First-principles data

1. zincite (ZnO), As substituting for O (As_O), charge 0, spin 1/2, about Cs symmetry, nucleus: Zn with 3 O at 1.95 to 1.97 Å and 1 As at 2.33 Å, 2.33 Å from the atom with the most spin: HSE06 (remark: the isotropic part lacks core polarization) principal ⁶⁷Zn hyperfine value (smallest in size) 4.58 MHz, principal ⁶⁷Zn hyperfine value (middle in size) 5.43 MHz, principal ⁶⁷Zn hyperfine value (largest in size) 17.9 MHz
2. InGaZnO₄ (No. 10), defect pair of Sn substituting for In and a missing Ga atom (Sn_In–V_Ga), Ga and Zn ordered in rows, charge -1, spin 1/2, on the In site with 6 O at a mean 2.19 Å, about C1 symmetry, nucleus: Zn with 4 O at 1.94 to 2.00 Å, 1.97 Å from the atom with the most spin: HSE06 (remark: the isotropic part lacks core polarization) principal ⁶⁷Zn hyperfine value (smallest in size) -14.7 MHz, principal ⁶⁷Zn hyperfine value (middle in size) -17.4 MHz, principal ⁶⁷Zn hyperfine value (largest in size) -21.5 MHz
3. diamond cubic Si, defect pair of a substitutional Al impurity and a substitutional Zn impurity (Al_Si–Zn_Si), charge 0, spin 1/2, about Cs symmetry, nucleus: Zn with 3 Si at 2.32 to 2.39 Å and 1 Al at 2.88 Å, part of the defect, 2.39 Å from the atom with the most spin: HSE06 (remark: the cell is far too small for this state; the isotropic part lacks core polarization) principal ⁶⁷Zn hyperfine value (smallest in size) 0.08 MHz, principal ⁶⁷Zn hyperfine value (middle in size) -23.1 MHz, principal ⁶⁷Zn hyperfine value (largest in size) -27.5 MHz